DFT results

[r²SCAN] Ta3AlB8 (space group P6/mmm): density ρ = 10.10 g/cm^3, E_compound − E_competing phases = 86 meV atom⁻¹, cohesive energy per atom = 6.91 eV/atom, N(E_F) = 0.24 per eV per atom
[r²SCAN] Gd2CuO4 (space group I4/mmm): density ρ = 8.22 g/cm^3, E_compound − E_competing phases = 4 meV atom⁻¹, cohesive energy per atom = 6.19 eV/atom
[r2SCAN+U] Li4Ni3Sn(PO4)4 (space group Pm): density ρ = 3.88 g/cm^3, E_compound − E_competing phases = 58 meV atom⁻¹
[r²SCAN] Ta2Nb2C3 (space group C2/m): density ρ = 11.11 g/cm^3, E_compound − E_competing phases = 10 meV atom⁻¹, N(E_F) = 0.36 per eV per atom